Within rev-vdW-DF2, MoNF3_ads + H_ads → MoNF2_ads + HF_ads on Mo2N(001) (β phase, Mo/N-terminated) is found to have a TS Mo···F distance (bond cleavage) of 3.40 angstrom, a fluorine-hydrogen distance in the activated complex (bond being formed) of 1.15 angstrom, an abs(ν_imag) at the TS, rigid slab of 611 1/cm, a net Bader charge of the adsorbate at the transition state of -1.38 e and a ZPVE correction to the forward barrier height of -0.06 eV.

Within rev-vdW-DF2, MoF6* → MoF5* + F* on the Si-terminated tetragonal MoSi2(112) surface (remark: the saddle is mainly another motion than the bond's breaking) is found to have a TS Mo···F distance (bond cleavage) of 3.31 angstrom, an abs(ν_imag) at the TS, rigid slab of 39 1/cm, a net Bader charge of the adsorbate at the transition state of -1.64 e and a ZPVE correction to the forward barrier height of -0.01 eV.

the reaction MoF5* → MoF4* + F* on Mo(321) was studied in rev-vdW-DF2 (remark: it probably has a faster way to split), where its TS Mo···F distance (bond cleavage) equals 2.24 angstrom, its abs(ν_imag) at the TS, rigid slab equals 39 1/cm, its net Bader charge of the adsorbate at the transition state equals -1.77 e and its ZPVE correction to the forward barrier height equals -0.02 eV.